Computed values

formula, case, method, remark, TS energy relative to separated reactants [eV], reaction barrier from the adsorbed state [eV], "ETS(inhibited) − ETS(uninhibited), each at its best site [eV]", reaction energy from the separated reactants to the adsorbed products [eV], reaction energy between isolated reactants and isolated products [eV]
amorphous SiO2 with 4.1 OH/nm², "reaction O-H* + HfCp2Cl2 → O-Hf(C5H5)Cl2* + CpH (HfCp2Cl2 = dichlorobis(cyclopentadienyl)hafnium) at a full inhibitor layer of (dimethylamino)trimethylsilane (bound by SiMe3(NMe2) + H* → SiC3H9* + C2H7N; 2.8 per nm²), less one molecule per cell,, supercell area of 1.45 nm²", ωB97M-V//r2SCAN+rVV10, not checked against measurements; one patch of a glass that a learned potential made; the slab has a lower form, 1.22, 2.21, 1.03, -0.02, 0.03